Simulation summary

| compound | case | method | remark | gallium-69 contact hyperfine constant [MHz] | b(⁶⁹Ga) (axial hf term, A∥ = a + 2b) [MHz] |
|---|---|---|---|---|---|
| gallium mononitride | Co dopant on a Ga site (CoGa), charge +1, spin 5/2, about C3v symmetry, nucleus: Ga with 4 N at 1.94 to 1.95 Å, 4.51 Å from the atom with the most spin, mean of 3 alike | PBEsol on HSE06 geometries | the isotropic part lacks core polarization | -0.98 | 0.16 |